{"compound": "AgMg₂Sr (001)", "space_group": "Cmcm", "system": "4.2 Å film", "method": "HSE06 hybrid DFT", "calculated band gap [eV]": 0.00}
{"compound": "Ni3W", "space_group": "Pm-3m", "method": "TM", "calculated band gap [eV]": 0.00}
{"compound": "InKSbH (112̄0)", "space_group": "R3m", "system": "13.6 Å film", "method": "HISS", "calculated band gap [eV]": 1.86}
{"compound": "Re₂SSe₃", "space_group": "P1̄", "system": "isolated sheet, 3 layers", "method": "MS0", "calculated band gap [eV]": 1.37}
{"compound": "GaAlN₂", "space_group": "Cm", "method": "HSE06 hybrid DFT", "calculated band gap [eV]": 4.10}
{"compound": "Bi2SSe2", "space_group": "Pnma", "system": "(100) surface, 11.5 Å film", "method": "r2SCAN+D3(BJ)+SOC", "calculated band gap [eV]": 0.91}
{"compound": "Mg4ZnGa", "space_group": "P4/mmm", "system": "(110) surface, 9.2 Å film", "method": "DFT (PBEsol)", "calculated band gap [eV]": 0.00}
{"compound": "Al₃AuY₃Ge₂", "space_group": "P6̄2m", "method": "HSE06 hybrid DFT", "calculated band gap [eV]": 0.00}